First-principles data

Compound, Space group, Theory, Result, experimental value
InCuSe₂, "R3̄m, no. 166", HSE06, mass density 5.252 g/cm3; average distance from each atom to its closest neighbor 2.389 Å; lattice parameter a 4.070 Å; unit-cell edge length c 22.24 Å; In-site bond length averaged over the 6 nearest neighbours 2.756 Å, "InCuSe2 (chalcopyrite, I-42d): density = 5.77 g/cm³"
ScSb₂Se₂S₂Br, "C2/m, no. 12", r²SCAN, "mass density 4.707 g/cm3; average distance from each atom to its closest neighbor 2.692 Å; lattice parameter a 12.78 Å; lattice parameter b 3.812 Å; unit-cell edge length c 9.713 Å; ∠(a, c) of the conventional cell 118.3 deg", -